{"formula": "Cu3 Mg2 O6 Sb1", "sg": "R3̄c", "xc": "strained cells' stresses (r2SCAN)", "longitudinal modulus used as AMSET input [GPa]": 204}
{"formula": "Rb2SiAs2", "sg": "Ibam", "xc": "strained cells' stresses (r2SCAN+rVV10)", "longitudinal modulus used as AMSET input [GPa]": 36}
{"formula": "ordered CdTe₀.₂₅S₀.₇₅", "sg": "Pmn2₁", "xc": "strained cells' stresses (r2SCAN+rVV10)", "longitudinal modulus used as AMSET input [GPa]": 77}
{"formula": "Ba2Sc2O5", "sg": "Ima2", "case": "temperature: 300, carriers: electrons, doping: 19", "xc": "DFT-r2SCAN", "longitudinal modulus used as AMSET input [GPa]": 175}
{"formula": "cubic CdS", "sg": "F4̄3m", "xc": "strained cells' stresses (r2SCAN)", "longitudinal modulus used as AMSET input [GPa]": 83}
{"formula": "Cu2InGaTe4", "sg": "I-4", "xc": "strained cells' stresses (r2SCAN)", "longitudinal modulus used as AMSET input [GPa]": 84}
{"formula": "Ge1 O1", "sg": "P2₁2₁2₁", "xc": "strained cells' stresses (r2SCAN)", "longitudinal modulus used as AMSET input [GPa]": 55}
{"formula": "Ca1 Ge1 Mg1 O4", "sg": "Pnma", "xc": "strained cells' stresses (r2SCAN+rVV10)", "longitudinal modulus used as AMSET input [GPa]": 181}
{"formula": "Ag1 Lu1 Se2", "sg": "P2₁2₁2₁", "xc": "strained cells' stresses (r2SCAN)", "longitudinal modulus used as AMSET input [GPa]": 94}
{"formula": "Ba1 Ga4 O7", "sg": "C2/c", "xc": "strained cells' stresses (r2SCAN)", "longitudinal modulus used as AMSET input [GPa]": 146}
{"formula": "ordered Cd₀.₂Zn₀.₈Te", "sg": "P3m1", "xc": "strained cells' stresses (r2SCAN)", "longitudinal modulus used as AMSET input [GPa]": 76}
{"formula": "Hg2Zn2Te3Se", "sg": "C2", "xc": "strained cells' stresses (r2SCAN+rVV10)", "longitudinal modulus used as AMSET input [GPa]": 75}
{"formula": "Ge1 Te4 Zr1", "sg": "Cmc2₁", "case": "temperature: 600, bands: hse06, carriers: electrons, doping: 19", "xc": "strained cells' stresses (r2SCAN+rVV10)", "longitudinal modulus used as AMSET input [GPa]": 55}
{"formula": "Rb5AgI4", "sg": "I4/mmm", "xc": "strained cells' stresses (r2SCAN+rVV10)", "longitudinal modulus used as AMSET input [GPa]": 19}
{"formula": "Al1 Cd1 N1 O1", "sg": "Pmc2₁", "xc": "strained cells' stresses (r2SCAN)", "longitudinal modulus used as AMSET input [GPa]": 225}
{"formula": "Pt1 Se1 Sn1", "sg": "P2₁3", "case": "temperature: 600, bands: hse06, carriers: holes, doping: 19", "xc": "strained cells' stresses (r2SCAN)", "longitudinal modulus used as AMSET input [GPa]": 198}